DFT results

When CsAuI₂ (C2/m) is calculated with HSE06 hybrid DFT, the calculated energy band gap is 3.84 eV.

When K₂ZrI₂Cl₄ (I4/mmm) is calculated with r2SCAN+rVV10, the magnitude of the Zr quadrupole coupling constant is 42.0 MHz, the highest pure quadrupole resonance frequency of zirconium is 12.6 MHz, the electric field gradient Vzz at I is 16.9 ×10²¹ V/m², the asymmetry parameter η of the I EFG tensor is 0.00, the magnitude of the I quadrupole coupling constant is 281 MHz and the highest pure quadrupole resonance frequency of iodine is 84.4 MHz.

We ran r2SCAN+rVV10 on BaRhBiAs (P4/nmm) and found that its resistivity × MFP, worst axis is 115 ×10⁻¹⁶ Ω m² and its degree of spin polarization of the current is 0.0 %.

When Ti5CrFe4 (P4/mmm) is calculated with r2SCAN meta-GGA, the plasma energy is 3.53 eV, the RMS Fermi velocity is 3.77 ×10⁵ m/s, the interconnect figure of merit ρλ is 17.5 ×10⁻¹⁶ Ω m², the smallest principal plasma frequency is 2.79 eV, the maximum plasma frequency is 3.84 eV and the product of resistivity and electron mean free path along the most favourable axis is 14.2 ×10⁻¹⁶ Ω m².

We ran r2SCAN+rVV10 on BiSb₃Te₆ (R3̄m) and found that its bulk modulus B0 is 30 GPa. Experimentally, Bi0.5Sb1.5Te3 (alloy, R-3m) has a bulk modulus of 43.7 GPa (initial sample before powdering, 4 mass% excess Te, ultrasonic).

When Sr₄NiGa₃ (Pmm2) is calculated with r2SCAN meta-GGA, the average Sr Bader charge is 1.26 e, the average Ni Bader charge is -1.27 e and the average Ga Bader charge is -1.26 e.

When C₁₂H₁₂Ag₂CoN₈ (P4̄2₁c) is calculated with r2SCAN+rVV10, the average Ag Bader charge is 0.51 e, the average Co Bader charge is 1.27 e, the average C Bader charge is 0.60 e, the average N Bader charge is -1.33 e and the average H Bader charge is 0.10 e.

When CaAg₂P₂ (I4/mmm) is calculated with r2SCAN meta-GGA, the calcium 3d density of states at the Fermi energy per eV per calcium atom is 0.36, the silver 4d density of states at the Fermi energy per eV per silver atom is 0.062 and the phosphorus 3p density of states at the Fermi energy per eV per phosphorus atom is 0.40.

When Ba₆Pd₂HBr₃ (C2/m) is calculated with r2SCAN+rVV10, the imaginary dielectric function ε2 (interband only) at 3 eV is 2.2 and the imaginary dielectric function ε2 (interband only) at 5 eV is 3.8.

We ran r2SCAN+rVV10 on Rb₃LiSc₂Cl₉ (P3̄m1) and found that its closest Sc–Cl contact distance is 2.48 Å, its closest Li–Cl contact distance is 2.53 Å and its closest Rb–Cl contact distance is 3.50 Å.

We ran r2SCAN meta-GGA on Sr₂NiCu₃As₄ (P4̄m2) and found that its Bader volume averaged over Sr sites is 17.7 Å³, its Bader volume averaged over Ni sites is 14.6 Å³, its Bader volume averaged over Cu sites is 14.2 Å³ and its Bader volume averaged over As sites is 22.5 Å³.

When Hf3Co4Si4 (Immm) is calculated with r2SCAN meta-GGA, the resistivity × MFP, worst axis is 46.2 ×10⁻¹⁶ Ω m² and the degree of spin polarization of the current is 15 %.

When MgHg₂ (I4/mmm) is calculated with r2SCAN meta-GGA, the bare Drude plasma energy is 6.90 eV, the minimum unscreened ħω_p over polarizations is 5.84 eV, the ħω of the lowest plasmon is 7.88 eV, the plasmonic figure of merit −ε′/ε″ at 633 nm is 1.0, the solar absorptivity of the opaque material is 22 % and the daylight transmittance of a 10 nm film is 15 %.

We ran r2SCAN meta-GGA on Mg₆Ni (P1̄) and found that its resistivity × MFP, worst axis is 19.1 ×10⁻¹⁶ Ω m².

When La8RhIr4 (R-3m) is calculated with r2SCAN meta-GGA, the lanthanum 5d density of states at the Fermi energy per eV per lanthanum atom is 0.75, the lanthanum 4f density of states at the Fermi energy per eV per lanthanum atom is 0.066, the rhodium 4d density of states at the Fermi energy per eV per rhodium atom is 0.16 and the iridium 5d density of states at the Fermi energy per eV per iridium atom is 0.11.

We ran r2SCAN+rVV10 on Tl₂InSn₂Cl₇ (Imm2) and found that its Sn 5s orbital occupancy per atom is 1.8, its occupied Sn 5s band center relative to the valence band maximum is -5.10 eV, its Sn 5p orbital occupancy per atom is 1.5, its Cl 3p orbital occupancy per atom is 5.4 and its occupied Cl 3p band center relative to the valence band maximum is -2.96 eV.

When C16H17NO3S2 (P-1) is calculated with r2SCAN+rVV10, the formation energy per atom is -0.17 eV/atom.

We ran r2SCAN+rVV10 shifted to the HSE06 gap on palladium thiophosphate (Pd₃P₂S₈) (P3̄m1) and found that its no(589 nm) is 2.69 and its nc(589 nm) is 2.91.

When Nb₃P (P4₂/n) is calculated with r2SCAN meta-GGA, the resistivity × MFP, worst axis is 27.5 ×10⁻¹⁶ Ω m².

When Pu(TeO₃)₂ (P2₁/c) is calculated with r2SCAN meta-GGA, the shear modulus μ is 30.2 GPa, the elastic modulus is 74.8 GPa, the Poisson ratio is 0.24, the ρ_calc is 7.18 g/cm3, the hydrostatic bulk modulus is 45.3 GPa and the universal anisotropy factor AU is 0.63.

When C14H10F6N2 (P-1) is calculated with r2SCAN+rVV10, the E_above_hull is 393 meV/atom, the energy of cohesion is 4.93 eV/atom and the ρ_calc is 1.64 g/cm3.

We ran r2SCAN+U on cerium(III) oxychloride (CeOCl) (P4/nmm) and found that its net magnetization is 0.33 μB/atom.

We ran r2SCAN meta-GGA on TiMoS3 (P21/m) and found that its Bader volume averaged over Ti sites is 9.2 Å³, its Bader volume averaged over Mo sites is 12.9 Å³ and its Bader volume averaged over S sites is 20.9 Å³.

We ran r2SCAN meta-GGA on Y₂Sc₄Ni₃C₃ (C2/c) and found that its yttrium 4d density of states at the Fermi energy per eV per yttrium atom is 0.16, its scandium 3d density of states at the Fermi energy per eV per scandium atom is 0.11, its nickel 3d density of states at the Fermi energy per eV per nickel atom is 0.24 and its carbon 2p density of states at the Fermi energy per eV per carbon atom is 0.036.